First-principles data

Q: What does r2SCAN give for LaPdGaZn (R3m)?
A: The density is 7.451 g/cm³, the mean distance to the nearest neighbour is 2.715 Å, the lattice constant a is 4.316 Å, the lattice constant c is 15.77 Å and the mean distance from the Zn site to its 6 nearest neighbours is 2.667 Å.